Computed values

MnCo5Zn2 in I4/mmm, (100) surface, film 6.0 angstroms in thickness
functional: HSE06
net spin moment: 1.58 μ_B/atom

La3CSb in P6_3/mmc
functional: r²SCAN+SOC
computed bandgap energy: 0.00 eV

HfZrIr2Ni2 in Pm
functional: r2SCAN
calculated density: 13.58 g/cm³
mean nearest-neighbor separation: 2.596 Å
mean Hf–neighbor distance (15 nearest neighbors): 3.008 Å
mean Zr–neighbor distance (15 nearest neighbors): 3.010 Å

YI3, point defect V_Y^× in a sheet, 32-atom supercell
functional: r2SCAN
remark: doubtful
total spin moment m_s of the cell: 0.987 Bohr magnetons